Calculated properties

With binary-encounter-Bethe (BEB) theory on Hartree-Fock orbitals with an ωB97M-V threshold, we obtain for gaseous SeH(NEt2) (name: (diethylamido)hydridoselenium) (remark: not checked against measurements) a total ionisation cross section σ$_{ion}$ for 10 eV electrons of 0.372 Å², a total ionisation cross section σ$_{ion}$ for 12 eV electrons of 1.14 Å², a total ionisation cross section σ$_{ion}$ for 15 eV electrons of 2.82 Å², a total ionisation cross section σ$_{ion}$ for 20 eV electrons of 6.61 Å², a total ionisation cross section σ$_{ion}$ for 30 eV electrons of 12.1 Å² and a total ionisation cross section σ$_{ion}$ for 50 eV electrons of 16.6 Å².
Calculations on gaseous CoI (name: cobalt monoiodide) with binary-encounter-Bethe (BEB) theory on G0W0 levels//ωB97X-D3(BJ) (remark: not checked against measurements) yield a total ionisation cross section σ$_{ion}$ for 10 eV electrons of 0.428 Å², a total ionisation cross section σ$_{ion}$ for 12 eV electrons of 1.35 Å², a total ionisation cross section σ$_{ion}$ for 15 eV electrons of 2.72 Å², a total ionisation cross section σ$_{ion}$ for 20 eV electrons of 4.47 Å², a total ionisation cross section σ$_{ion}$ for 30 eV electrons of 6.82 Å² and a total ionisation cross section σ$_{ion}$ for 50 eV electrons of 8.66 Å².
Calculations on gaseous BMe2(dmp) (name: (3-dimethylaminopropyl)dimethylborane) with binary-encounter-Bethe (BEB) theory on G0W0 levels//ωB97X-D3(BJ) (remark: not checked against measurements) yield a total ionisation cross section σ$_{ion}$ for 10 eV electrons of 0.136 Å², a total ionisation cross section σ$_{ion}$ for 12 eV electrons of 0.914 Å², a total ionisation cross section σ$_{ion}$ for 15 eV electrons of 3.62 Å², a total ionisation cross section σ$_{ion}$ for 20 eV electrons of 9.48 Å², a total ionisation cross section σ$_{ion}$ for 30 eV electrons of 18.1 Å² and a total ionisation cross section σ$_{ion}$ for 50 eV electrons of 24.8 Å².
With binary-encounter-Bethe (BEB) theory on G0W0 levels//ωB97X-D3(BJ), we obtain for gaseous Ti(MeCp)Br3 (name: tribromo(methylcyclopentadienyl)titanium) (remark: not checked against measurements) a total ionisation cross section σ$_{ion}$ for 10 eV electrons of 0.278 Å², a total ionisation cross section σ$_{ion}$ for 12 eV electrons of 2.18 Å², a total ionisation cross section σ$_{ion}$ for 15 eV electrons of 6.62 Å², a total ionisation cross section σ$_{ion}$ for 20 eV electrons of 13.8 Å², a total ionisation cross section σ$_{ion}$ for 30 eV electrons of 23.2 Å² and a total ionisation cross section σ$_{ion}$ for 50 eV electrons of 30.1 Å².
Calculations on gaseous Se(OH) (name: hydroxoselenium) with binary-encounter-Bethe (BEB) theory on G0W0 levels//ωB97X-D3(BJ) (remark: not checked against measurements) yield a total ionisation cross section σ$_{ion}$ for 10 eV electrons of 0.123 Å², a total ionisation cross section σ$_{ion}$ for 12 eV electrons of 0.658 Å², a total ionisation cross section σ$_{ion}$ for 15 eV electrons of 1.47 Å², a total ionisation cross section σ$_{ion}$ for 20 eV electrons of 2.83 Å², a total ionisation cross section σ$_{ion}$ for 30 eV electrons of 4.65 Å² and a total ionisation cross section σ$_{ion}$ for 50 eV electrons of 6.03 Å².
Calculations on gaseous BFI2 (name: fluorodiiodoborane) with binary-encounter-Bethe (BEB) theory on G0W0 levels//ωB97X-D3(BJ) (remark: not checked against measurements) yield a total ionisation cross section σ$_{ion}$ for 10 eV electrons of 0.0180 Å², a total ionisation cross section σ$_{ion}$ for 12 eV electrons of 1.09 Å², a total ionisation cross section σ$_{ion}$ for 15 eV electrons of 3.34 Å², a total ionisation cross section σ$_{ion}$ for 20 eV electrons of 6.46 Å², a total ionisation cross section σ$_{ion}$ for 30 eV electrons of 10.4 Å² and a total ionisation cross section σ$_{ion}$ for 50 eV electrons of 12.9 Å².
With binary-encounter-Bethe (BEB) theory on G0W0 levels//ωB97X-D3(BJ), we obtain for gaseous Al(NEt2) (name: (diethylamido)aluminium) (remark: not checked against measurements) a total ionisation cross section σ$_{ion}$ for 10 eV electrons of 0.970 Å², a total ionisation cross section σ$_{ion}$ for 12 eV electrons of 1.94 Å², a total ionisation cross section σ$_{ion}$ for 15 eV electrons of 3.99 Å², a total ionisation cross section σ$_{ion}$ for 20 eV electrons of 8.02 Å², a total ionisation cross section σ$_{ion}$ for 30 eV electrons of 13.5 Å² and a total ionisation cross section σ$_{ion}$ for 50 eV electrons of 17.5 Å².
Calculations on gaseous YOCl (name: chlorooxoyttrium) with binary-encounter-Bethe (BEB) theory on G0W0 levels//ωB97X-D3(BJ) (remark: not checked against measurements) yield a total ionisation cross section σ$_{ion}$ for 10 eV electrons of 0.0828 Å², a total ionisation cross section σ$_{ion}$ for 12 eV electrons of 1.02 Å², a total ionisation cross section σ$_{ion}$ for 15 eV electrons of 2.96 Å², a total ionisation cross section σ$_{ion}$ for 20 eV electrons of 5.43 Å², a total ionisation cross section σ$_{ion}$ for 30 eV electrons of 8.30 Å² and a total ionisation cross section σ$_{ion}$ for 50 eV electrons of 10.6 Å².